At the DFT-r2SCAN level, ordered Ga0.8Al0.2N (I-4m2) (constrained to the In4AlN5 lattice) (remark: without LO-TO splitting) shows a maximum zone-center phonon frequency (no LO-TO splitting) of 581 1/cm.